* tetragonal Nb5Mo4Mn (P4/mmm, No. 123): r²SCAN average Bader charge of Nb 0.56 e, average Bader charge of Mo -0.59 e, average Bader charge of Mn -0.44 e